Computed values

* Bi₂Mn₁₃Ga₄Si₂O₂₈ (C2/m): r2SCAN+U K_0 138 GPa